Simulation summary

•Ga≡N3 defect near the Al2O3/Al0.25Ga0.75N(0001) interface, 0.9 Å into the Al0.25Ga0.75N from interface 1, the Ga face, (0001), of Al0.25Ga0.75N against Al2O3, total charge 0, reaction: Ga-H + H2O → Ga-OH + H2; r²SCAN + harmonic transition-state theory (remark: one path at one site in one model; the products have a lower arrangement; only H's modes are counted; no tunnelling; not checked against measurements); kinetic isotope effect on the reverse rate, hydrogen over deuterium (at 125 °C): 2.9; kinetic isotope effect on the reverse rate, hydrogen over deuterium (at 400 °C): 2.3
amorphous oxide with a metal composition of In:Ga:Zn = 1:1:2, O atom (neighbours Ga at 1.86 Å (which has 4 O), Zn at 1.93 Å (4 O), Zn at 1.98 Å (4 O), Zn at 2.27 Å (4 O); 2.73 Å from the defect) at an O vacancy (charge 0; the missing O was bonded to 1 Ga and 2 Zn; nearest metals Ga at 1.5 Å, Zn at 1.6 Å, Zn at 1.7 Å, Zn at 3.2 Å and Ga at 3.3 Å); r²SCAN ΔSCF (remark: not checked against measurements; a learned potential made the glass); core-level O 1s binding-energy shift (relative to its element's mean in the defect-free film): 0.15 eV